r2SCAN gives SmZn3P3 (P6_3/mmc) a mean Bader atomic volume of samarium of 17.8 Å³, a mean Bader atomic volume of zinc of 14.5 Å³ and a mean Bader atomic volume of phosphorus of 25.6 Å³.

r2SCAN+rVV10 gives Pd2GeO6 (C2/m) a heat of formation of -0.90 eV/atom.

r2SCAN predicts that LaCoAl3 (Pnma) has a mean Bader atomic volume of lanthanum of 23.2 Å³, a mean Bader atomic volume of cobalt of 27.6 Å³ and a mean Bader atomic volume of aluminum of 14.0 Å³.

r2SCAN gives HfNi5Ge (P4/mmm) a mean Bader atomic volume of hafnium of 12.0 Å³, a mean Bader atomic volume of nickel of 12.8 Å³ and a mean Bader atomic volume of germanium of 13.8 Å³.